First-principles data

Compound & Space group & System & Method & Result \\
\hline
intermetallic CoCu & R-3m, #166 & - & PET-OMat-S (machine-learned potential) & E_f 0.14 eV/atom \\
ordered In0.5Sc0.5N & P3m1, #156 & at 6 GPa & PBEsol & a-axis length 3.513 Å; c lattice constant 5.302 Å; D_calc 5.502 g/cc; mean nearest-neighbor separation 2.086 Å; minimum first-shell coordination distance d_min of N 2.073 Å; distance from nitrogen to the furthest atom in its first coordination sphere 2.156 Å \\